β-N4Si3 (P63/m), point defect Mn_Si, charge +1, spin 1, about Cs symmetry, nucleus: Si with 4 N at 1.72 to 1.78 Å, 3.02 Å from the atom with the most spin by PBEsol on HSE06 geometries → Voronoi spin population of the atom 0.007 electrons
gaseous Ru(EtCp)Et(CO)⁻, doublet, rearranged, anion of: carbonyl(ethyl)(ethylcyclopentadienyl)ruthenium by ωB97X-D3(BJ) → charge on the Ru atom from Hirshfeld population analysis (HPA) 0.22 e, Hirshfeld atomic spin population of ruthenium 0.78
the gas-phase dissociative ionization e⁻ + Ni(CO)3(NMe3) → Ni(CO)2(NMe3)⁺ + CO + 2 e⁻ by PBE0-D3(BJ)//ωB97X-D3(BJ) (remark: not checked against measurements; the double hybrid and the other functionals disagree) → thermodynamic threshold energy at 0 K 7.51 eV
cubic AlP (F-43m), full 60° dislocation, Burgers vector 1/2⟨110⟩, line along ⟨110⟩, glide plane (111), core structure: shuffle set, with a fivefold column, dipole array with cores 18 Å apart by r2SCAN (remark: this method missed its lab check; depends a little on where the elastic correction puts the line) → ΔE_core per unit dislocation length, referenced to the structure most stable in r2SCAN, averaged over the Al-core and P-core dislocations 0.133 eV/Å
gaseous Nb(O)Me2, name: dimethyloxoniobium by binary-encounter-Bethe (BEB) theory on Hartree-Fock orbitals with an ωB97M-V threshold (remark: not checked against measurements; Hartree-Fock's electronic state may differ from DFT's) → total ionization cross section at an incident electron energy of 8 eV 0.0457 Å², total ionization cross section at an incident electron energy of 10 eV 0.293 Å², total ionization cross section at an incident electron energy of 12 eV 0.685 Å², total ionization cross section at an incident electron energy of 15 eV 1.78 Å², total ionization cross section at an incident electron energy of 20 eV 4.60 Å², total ionization cross section at an incident electron energy of 30 eV 8.32 Å²
V_O defect in the interface region of a-HfO2 on a-InGaZn4O7, at a depth of 5.5 Å in amorphous InGaZn4O7 from interface 1, with 1 In and 3 Zn nearest neighbors by HSE06 (remark: one site in one model; one charge is only metastable; the glass itself may hold the carrier; a nearby site is lower; a lower state of another sort isn't counted; not converged with the cell's size; a lower structure may be missing; this method missed its lab check) → defect level (+2/+1) above E_V of a-InGaZn4O7 2.77 eV, separation between the amorphous InGaZn4O7 conduction-band edge and the +2/+1 trap level, E_C − E_t -0.29 eV, defect level (+2/+1) above E_V of a-HfO2 2.46 eV, separation between the amorphous HfO2 conduction-band edge and the +2/+1 trap level, E_C − E_t 3.10 eV
CCHCHC(C)CHC/Ir(111) by RPBE//rev-vdW-DF2 (remark: the same calculation in rev-vdW-DF2 missed its lab check) → formation energy referenced to gas-phase CH4 and H2 9.50 eV
the gas-phase dissociative ionization e⁻ + SnMeBr3 → SnMeBr2⁺ + Br + 2 e⁻ by CCSD(T)//ωB97X-D3(BJ) (remark: not checked against measurements) → thermodynamic threshold energy at 0 K 10.78 eV